When BaCaAg2Bi2 in P-3m1 is calculated with r2SCAN+rVV10, the average Bader volume of Ba is 29.4 Å^3, the average Bader volume of Ca is 14.7 Å^3, the average Bader volume of Ag is 26.1 Å^3 and the average Bader volume of Bi is 39.5 Å^3.

When rubidium dichromate (Rb2Cr2O7) in P2_1/c is calculated with DFT-r2SCAN, the average Bader volume of Rb is 26.0 Å^3, the average Bader volume of Cr is 7.4 Å^3 and the average Bader volume of O is 18.6 Å^3.

When Nb2N3 in Pnma is calculated with DFT-r2SCAN, the average Bader volume of Nb is 9.7 Å^3 and the average Bader volume of N is 10.2 Å^3.

We ran DFT-r2SCAN on Rb2Na4Be2O5 in P42/mnm and found that its average Bader volume of Rb is 24.1 Å^3, its average Bader volume of Na is 8.6 Å^3, its average Bader volume of Be is 1.7 Å^3 and its average Bader volume of O is 19.2 Å^3.

We ran r2SCAN+rVV10 on Ba6SbI3Br2 in C2/m and found that its average Bader volume of Ba is 31.6 Å^3, its average Bader volume of Sb is 57.3 Å^3, its average Bader volume of I is 51.3 Å^3 and its average Bader volume of Br is 39.7 Å^3.

When Ba2AgAl2 in C2/c is calculated with DFT-r2SCAN, the average Bader volume of Ba is 32.0 Å^3, the average Bader volume of Ag is 35.8 Å^3 and the average Bader volume of Al is 28.7 Å^3.

We ran DFT-r2SCAN on Rb2NaMg2H7 in I4/mmm and found that its average Bader volume of Rb is 27.4 Å^3, its average Bader volume of Na is 10.2 Å^3, its average Bader volume of Mg is 6.0 Å^3 and its average Bader volume of H is 14.2 Å^3.

We ran r2SCAN+rVV10 on C13H8CuF3N2Se in C2/m and found that its average Bader volume of N is 13.6 Å^3, its average Bader volume of H is 6.8 Å^3, its average Bader volume of Cu is 14.5 Å^3, its average Bader volume of C is 9.6 Å^3, its average Bader volume of Se is 31.4 Å^3 and its average Bader volume of F is 16.2 Å^3.

When KNdTe2 in R-3m is calculated with r2SCAN+rVV10, the average Bader volume of K is 22.3 Å^3, the average Bader volume of Nd is 21.6 Å^3 and the average Bader volume of Te is 51.8 Å^3.

When Ca2Pt4CuSi3 in P-4m2 is calculated with DFT-r2SCAN, the average Bader volume of Ca is 12.8 Å^3, the average Bader volume of Pt is 24.5 Å^3, the average Bader volume of Cu is 12.8 Å^3 and the average Bader volume of Si is 12.5 Å^3.

When BaPd4Ag8 in I4/mmm is calculated with DFT-r2SCAN, the average Bader volume of Ba is 24.2 Å^3, the average Bader volume of Pd is 18.0 Å^3 and the average Bader volume of Ag is 18.4 Å^3.

We ran DFT-r2SCAN on Sr2MgRh2 in Immm and found that its average Bader volume of Sr is 20.1 Å^3, its average Bader volume of Mg is 9.7 Å^3 and its average Bader volume of Rh is 34.8 Å^3.